Calculated properties

Compound & Symmetry & Case & Method & Remark & Most stable charge state (at the core, Fermi level at mid-gap) [e] & Most stable charge state (in the bulk, Fermi level at mid-gap) [e] & Transition level above the bulk valence band (0/-1, in the bulk) [eV] \\
\hline
Si & Fd-3m & Si-site O impurity at the 90-degree Shockley partial dislocation, Burgers vector 1/6⟨112⟩, line along ⟨110⟩, glide plane (111), core structure: glide set, with the double-period reconstruction, one defect per 15.4 Å of line & HSE06 on r2SCAN geometries & not checked against measurements & 0.00 & 0.00 & 0.81 \\